Computed values

According to r2SCAN+rVV10, a neutral Hg vacancy defect (VHg) in monoclinic MgHg2Te3 (magnesium mercury telluride) in Cc, monoclinic has a change of the net moment by a vacancy of 0.00 μB.

According to r2SCAN, a neutral O vacancy defect (VO) in CaB2O4(I) has a change of the net moment by a vacancy of 0.00 μB.